DFT results

Compound & Method & Remark & Static permittivity of the film's bulk crystal along the normal & Electronic permittivity of the film's bulk crystal along the normal \\
\hline
strontium zirconate (010) (Pnma)/aluminum (100) (Fm-3m) stack & r2SCAN+rVV10 & this method missed its lab check & 36.0 & 4.25 \\
aluminum fluoride (01-12) (R-3c)/tantalum carbide (100) (Fm-3m) stack & r2SCAN+rVV10 & this method missed its lab check & 4.84 & 1.98 \\
Ia-3 Y2O3(110) on Pm-3m RuAl(110) & r2SCAN+rVV10 & this method missed its lab check & 12.5 & 3.78 \\
P42/nmc ZrO2(100), distorted by relaxation, on Fm-3m Au(110) & r2SCAN+rVV10 & this method missed its lab check & 65.0 & 5.29 \\
disilicon dinitride oxide (100) (Cmc21)/1L-MoS2 stack & r2SCAN+rVV10 & this method missed its lab check & 5.38 & 3.03 \\
carbon (100) (Fd-3m)/vanadium nitride (100) (Fm-3m) stack & r2SCAN+rVV10 & this method missed its lab check & 5.79 & 5.79 \\
zirconia (110) (P21/c)/silver (100) (Fm-3m) stack & r2SCAN+rVV10 & this method missed its lab check & 21.6 & 5.01 \\
lanthanum aluminate (01-12) (R-3c)/titanium aluminide (001) (P4/mmm) stack, which rearranged & r2SCAN+rVV10 & this method missed its lab check & 25.7 & 4.44 \\
P21/c La2SiO5(010) on Fm-3m Ir(111) & r2SCAN+rVV10 & this method missed its lab check & 14.5 & 3.65 \\
lanthanum scandate (100) (Pnma)/iridium oxide (100) (P42/mnm) stack & r2SCAN+rVV10 & this method missed its lab check & 28.2 & 4.65 \\
barium zirconate (100) (Pm-3m)/niobium nitride (100) (Fm-3m) stack & r2SCAN+rVV10 & this method missed its lab check & 50.1 & 4.51 \\
lanthanum aluminate (10-14) (R-3c) (distorted by relaxation)/ruthenium dioxide (100) (P42/mnm) stack & r2SCAN+rVV10 & this method missed its lab check & 26.4 & 4.42 \\